Q: What does scalar-relativistic MP2 give for a pair of neutral Co and Nb atoms in vacuum (lowest electronic state found, relative to the separated-atom limit) (remark: not checked against measurements; far from CCSD(T), as second order isn't enough)?
A: The interaction energy (1.4 Å apart) is 3.089 eV.

Task: estimate the r²SCAN-D4/SMD//B3LYP-D4 result for the aqueous cleavage of the Si-O bond of Si(OH)3-OGe(OH)3 (a cluster model of SiGe's oxide) by water (helped by H3PO4) (3 additional explicit H₂O, etchant at 1 mol L⁻¹, associative reaction path) (remark: this method missed its lab check).
Answer: Gibbs energy of the reactant complex relative to the separated reactants (25 °C) 0.2 kJ/mol, Gibbs energy of the first intermediate relative to the separated reactants (adduct, 25 °C) 52.3 kJ/mol, Gibbs energy of the second transition state relative to the separated reactants (2 H transfers, 25 °C) 55.7 kJ/mol, Gibbs energy of the second intermediate relative to the separated reactants (adduct, 25 °C) 58.3 kJ/mol, Gibbs energy of the third transition state relative to the separated reactants (H transfer, 25 °C) 54.0 kJ/mol and Gibbs energy of the third intermediate relative to the separated reactants (adduct, 25 °C) 56.5 kJ/mol

Task: estimate the HSE06 on r²SCAN geometries result for an O atom (bonded to 1 Ga and 3 Zn; 3.74 Å from the defect) at an O vacancy holding one H (charge +1; as H on metal; the missing O was bonded to 1 In, 1 Ga and 2 Zn; nearest metals Zn at 1.6 Å, In at 2.0 Å, Ga at 2.5 Å, Zn at 3.1 Å and Zn at 3.3 Å) in a-InGaZnO (In:Ga:Zn = 1:1:2) (remark: such values missed their lab check; a learned potential made the glass; includes a lasting rearrangement of the glass).
Answer: quadrupole coupling C_Q of ¹⁷O -4.36 MHz

Task: estimate the optB88-vdW//rev-vdW-DF2 result for Mo(NH)I adsorbed on Mo/N-terminated β-Mo2N(001) (remark: the same calculation in rev-vdW-DF2 missed its lab check; the program warned about an electronic state).
Answer: formation energy (against Mo(s), HI(g), NH3(g) and H2(g)) -2.03 eV

Q: What does rev-vdW-DF2 give for solid Ru(C11H19Si)2 (C11H19Si has SMILES CC(C)(C)[Si](C)(C)[c-]1cccc1) (molecular crystal, space group Pbcn, 4 formula units per primitive cell, hypothetical packing copied from the Fe analogue) (remark: this method missed its lab check on differences between like compounds; this functional's sublimation energies depend on the pseudopotentials)?
A: The static sublimation energy (no vibrations) is 136.9 kJ/mol, the sublimation enthalpy at 298 K (estimated as the static energy minus 2RT) is 131.9 kJ/mol, the energy to separate the crystal into unrelaxed molecules is 139.4 kJ/mol and the energy change of a free molecule on relaxing from its shape in the crystal is -2.5 kJ/mol.

Task: estimate the HSE06 on r²SCAN geometries (VASP) result for a vacant As site at the coherent twin boundary lying on the (111) plane in gallium(III) arsenide (F-43m, No. 216) (twinned by rotation, not reflection, net charge +1) (remark: not checked against measurements; uncertain by about 0.005 eV from the potential step across the fault).
Answer: segregation energy (on the site nearest the fault plane, negative if bound, from the side of the polar fault on which the guest's energy is lower) -0.039 eV and segregation energy (on the lowest site near the fault, negative if bound, from the side of the polar fault on which the guest's energy is lower) -0.045 eV

Q: What does BEEF-vdW on rev-vdW-DF2 geometries give for an ordered monolayer of the thiol C6H6S (R-SH → RS* + ½ H2, R = phenyl) on clean Ag(111) (remark: not checked against measurements; without the metal adatoms that real thiolates bind; a small difference, which magnifies errors)?
A: The reaction energy per added molecule (on going from 3.47 to 3.97 per nm², negative if favourable) is -0.4 eV and the reaction energy per added molecule (on going from 3.97 to 4.63 per nm², negative if favourable) is -0.6 eV.

Task: estimate the PBE0-D3(BJ)//ωB97X-D3(BJ) result for the electron-induced fragmentation of a free Ge(SiH3) molecule into a singly charged germanium cation, neutral SiH3 and 2 outgoing electrons (remark: not checked against measurements).
Answer: thermochemical threshold energy at 0 K 10.18 eV

Task: estimate the r²SCAN+rVV10 result for a full inhibitor layer of imidazole (bound by imidazole → C3H3N2* + ½ H2) on clean Mo(110) (1.54 nm² periodic slab, molecular surface concentration 5.9 nm⁻²) (remark: this method missed its lab check on layers' densities and losses).
Answer: mean reaction energy per molecule -1.86 eV and reaction energy of putting back the most weakly held molecule -0.71 eV

Task: estimate the r²SCAN on r²SCAN+rVV10 geometries result for a surface O atom (bonded to 2 La, and to Zr of the adsorbate; level with the adsorbate-free surface's top heavy atom) beside the adsorbed product of the step O-H* + ZrCp(NMe2)3 → O-Zr(C5H5)(NMe2)2* + HNMe2 on (0001) face of hexagonal-phase La2O3 after hydroxylation, with OH at an areal density of 10.0 nm⁻² (at a coverage of 0.83/nm²) (remark: one of several forms of this termination; the surface is metastable, as it has a lower form; the product may have lower forms).
Answer: Bader charge of O (ground state) -1.27 e

Q: What does r²SCAN+rVV10//rev-vdW-DF2 give for the reaction Al(CH3)3* + RhCl(CO)2* → Al(CH3)3Cl* + Rh(CO)2* on Al/Rh-terminated RhAl(110) (remark: the same calculation in rev-vdW-DF2 missed its lab check)?
A: The activation barrier from the separately adsorbed reactants is 0.24 eV.

Q: What does r²SCAN+rVV10 give for a rutile cell of 8 TiO2 formula units with 1 Ti replaced with Al and 1 H inserted interstitially (lowest-energy configuration found, zero stress, space group P1) (remark: not checked against measurements)?
A: The mean bond length of Al is 1.916 Å, the shortest bond of Al is 1.888 Å, the effective coordination number of Al is 6, the largest displacement of Al from its ideal site is 0.02 Å, the mean bond length of Ti is 1.945 Å and the shortest bond of Ti is 1.828 Å.